Simulation summary

crystal; symmetry; system; method; remark; result
tetragonal MgRb2Cl4; No. 139; -; MACE-MPA-0 (machine-learned potential); -; mean atomic volume 30.2 Å³ per atom
orthorhombic InYSe2; No. 38; -; DFT (PBEsol); -; ΔEf -1.24 eV atom⁻¹
monoclinic MoZrSi2; No. 11; -; DFT (PBEsol); -; lowest ω_opt(Γ) (< 0 if imaginary) 135.4 cm⁻¹
monoclinic Pt4Pd4Zr; No. 8; -; PET-OMat-S (machine-learned potential); -; "speed of sound (shear waves, polycrystal) 2.121 km/s; Debye temperature ΘD from the average sound velocity 282.2 K"
trigonal W2TiTa3C3; No. 156; -; HISS; -; DOS near EF (about ±0.2 eV) 0.332 states/eV per atom
cubic BiNa2K; No. 225; -; DFT (LDA); -; bulk elastic modulus 21 GPa
trigonal HfSSe; No. 156; -2.4% biaxial strain parallel to (0001), zero out-of-plane strain; rVV10; -; "E(ε) − E(0) 13.84 meV atom⁻¹; direction-averaged in-plane stress σip (positive for tension) -3.926 GPa"
tetragonal Al3NiCo2; No. 123; lattice fixed to that of Co2PtAl3; hybrid DFT (HSE06); -; DOS near EF (about ±0.2 eV) 0.186 states/eV per atom
monoclinic Pd3CaSr2Si6; No. 12; -; DFT (PBEsol); -; DOS near EF (about ±0.4 eV) 0.307 states/eV per atom
cubic AuPt6As; No. 225; -; HISS; without LO-TO splitting; highest-frequency Γ mode without LO–TO splitting 198 cm⁻¹
Li2SnO3; Cmmm; +1.2% uniaxial strain along [100]; DFT (LDA); -; mean atomic volume 10.4 Å³ per atom
orthorhombic SnAg2S2Te; No. 36; -; SevenNet-0+D3(BJ) (machine-learned potential); -; ΔEf -0.19 eV atom⁻¹
monoclinic Ti3S5Se; No. 8; lattice fixed to that of Ge3S5Se; rVV10; without LO-TO splitting; highest-frequency Γ mode without LO–TO splitting 332 cm⁻¹
WOBr3; C2/m; -1% uniaxial strain along [100]; r2SCAN+rVV10; -; mean atomic volume 24.5 Å³ per atom
rhombohedral RhInNa2Cl6; No. 146; -; hybrid DFT (HSE06); -; ΔEf -1.32 eV atom⁻¹
rhombohedral TlBa2IO6; No. 148; -; DFT (PBEsol); -; ΔEf -1.65 eV atom⁻¹